Simulation summary

- YSH in P63/mmc, -2% biaxial strain in the (11-20) plane: SCAN0 atomic volume 15 Å³/atom
- titanium orthosilicate in Cmmm: DFT-PBEsol electron band mass 0.82 mₑ
- InAlMn$_2$ in P4/mmm: DFT-HSE06 total magnetic moment per atom 2.1 μB per atom
- silver(II) sulfate in P-1, biaxially strained by -1.5% in the (010) plane: DFT-HSE06 (remark: doubtful) theoretical minimum direct band gap 1.196 eV
- CuPt$_2$Ge in Cmmm: DFT-PBEsol (remark: without LO-TO splitting) ω$_{max}$(Γ) 218 1/cm
- Ag2Ga2TeS3 in C2: DFT-r2SCAN orientationally averaged effective hole mass (harmonic average) 0.369 mₑ, excess enthalpy over a mechanical mixture of I-42d AgGaS$_2$ and I-42d AgGaTe$_2$ 25.43 meV atom⁻¹
- CuCd2GaSe4 in I-4, -1.2% biaxial strain in the (110) plane: DFT-r2SCAN lowest optical phonon frequency at Γ (imaginary shown as negative) 46.76 1/cm
- SrKP in R-3m: DFT-PBEsol atomic volume 33 Å³/atom
- ordered CuInS0.5Te0.5Se in C2: DFT-PBEsol bulk modulus 62 GPa
- InAgLaMg in F-43m: PET-OMAD-S (machine-learned potential) lowest optical phonon frequency at Γ (imaginary shown as negative) 68.56 1/cm
- HfMg$_2$O$_4$ in C2/m, biaxially strained by -2.25% in the (100) plane: DFT-HSE06 theoretical minimum direct band gap 5.674 eV
- GaNi$_2$Zn in P4/mmm: PBEsol+DMFT largest persistent d-electron local moment in the paramagnet 0.071 μB, max. d-shell μ$_{inst}$ 0.951 μB, m*/m$_{band}$ 1.302
- Zn$_2$SeTe in P3m1: PET-OMAD-S (machine-learned potential) C44 20.67 GPa, Voigt-Reuss-Hill Poisson ratio ν$_{VRH}$ 0.303, v$_L$ (polycrystal) 3.973 km s⁻¹, isotropic aggregate V$_S$ 2.111 km s⁻¹, θ$_D$ from elastic constants 239.7 K
- MgPrZn in P-62m: PET-OMat-S (machine-learned potential) VRH shear modulus G 15.95 GPa, polycrystalline Young's modulus (Hill) 42.89 GPa, C11 61.05 GPa, C12 33.94 GPa, C13 41.22 GPa, C33 58.52 GPa
- A15 RhNb$_3$, biaxially strained by +1% in the (111) plane: DFT-HSE06 lowest optical phonon frequency at Γ (imaginary shown as negative) 108.4 1/cm
- Zn$_3$Cd$_2$O$_5$ in R3m: PET-OMAD-S (machine-learned potential) average lattice thermal conductivity at 300 K 5.316 W/m-K, lattice thermal conductivity κ$_⊥$ (normal to c) at 300 K 6.641 W/m-K, average κ$_L$ at 300 K (isotopically pure) 5.491 W/m-K
- Ni$_5$Pt in P-6m2, biaxially strained by +1.5% in the (0001) plane: PBEsol+SOC N(E) within ~0.2 eV of E$_F$ 1.992 states/eV per atom, maximum spin magnetic moment on a single atom 0.701 μB, maximum absolute local orbital moment 0.068 μB
- Sn$_2$Ge$_3$Si$_3$ in Amm2: GFN1-xTB (tight binding) VRH shear modulus G 28.02 GPa, polycrystalline Young's modulus (Hill) 74.40 GPa, Voigt-Reuss-Hill Poisson ratio ν$_{VRH}$ 0.328, Vickers hardness predicted by an empirical model 4.231 GPa, v$_L$ (polycrystal) 4.963 km s⁻¹, isotropic aggregate V$_S$ 2.513 km s⁻¹
- InTaTiC in P-6m2: DFT-r2SCAN mass density 9.746 g/cm^3, mean distance to the closest neighbouring atom 2.359 Å, length of lattice vector a 3.117 Å, lattice parameter c 14.40 Å, ⟨d$_{NN}$⟩ (Ta site, 3-fold coordination) 2.193 Å
- α-Zn2V2O7 in C2/c, -1.5% uniaxial strain along [001]: DFT-r2SCAN strain energy E$_s$ 1.086 meV atom⁻¹, σ$_{uniaxial}$ (tensile > 0) -1.738 GPa
- Al$_2$GaScN$_4$ in Pmm2: WC (remark: doubtful: it includes the strain energy of another functional's geometry) formation energy from the elements -1.5 eV atom⁻¹
- SnCaSe$_2$ in R-3m: DFT-PBEsol atomic volume 26 Å³/atom
- CaO3 in Aea2, +1.5% biaxial strain in the (001) plane, other dimensions held: DFT-r2SCAN (remark: without LO-TO splitting) ω$_{max}$(Γ) 925 1/cm
- ZnSn$_2$Cd$_3$O$_6$ in C2: DFT-HSE06 theoretical energy band gap 2.2 eV
- anticotunnite lithium oxide, biaxially strained by +2.4% in the (001) plane: vdW-DF2 strain energy E$_s$ 4.772 meV atom⁻¹, average of the two in-plane principal stresses (tension taken as positive) 3.596 GPa
- PdMn3B2 in Fmm2: DFT-PBEsol atomic volume 10 Å³/atom
- L10 FePt in P4/mmm, at 6 GPa: DFT-HSE06 lowest optical phonon frequency at Γ (imaginary shown as negative) 174.2 1/cm
- BiAgSrBa in F-43m, biaxially strained by +3% in the (111) plane: DFT-r2SCAN strain energy E$_s$ 10.57 meV atom⁻¹, average of the two in-plane principal stresses (tension taken as positive) 1.559 GPa
- Hf4AlSnC2 in P-6m2: PET-OMAD-S (machine-learned potential) (remark: without LO-TO splitting) ω$_{max}$(Γ) 596 1/cm
- Cu$_2$Ag$_2$CaSrSi$_4$ in C222: DFT-r2SCAN (remark: doubtful: the k-mesh, or the interpolation on it, may be too coarse) length of lattice vector a 5.989 Å, lattice parameter c 5.951 Å
- SnBe$_2$SiP$_4$ in I-4: PET-OMat-S (machine-learned potential) (remark: without LO-TO splitting) ω$_{max}$(Γ) 602 1/cm
- AgRhSe2 in R-3m: DFT (LDA) N(E) within ~0.2 eV of E$_F$ 0.391 states/eV per atom, mean carrier speed at the Fermi energy 3.394 10⁵ m/s